Simulation summary

Ni5PbGe [P4/mmm] by HSE → C33 237.2 GPa, C44 77.77 GPa, Poisson's ratio ν_H in the Hill approximation 0.320, aggregate compressional wave velocity V_P 4.954 km s⁻¹, aggregate shear-wave velocity V_S 2.549 km s⁻¹, elastic Debye temperature θ_D 360.1 K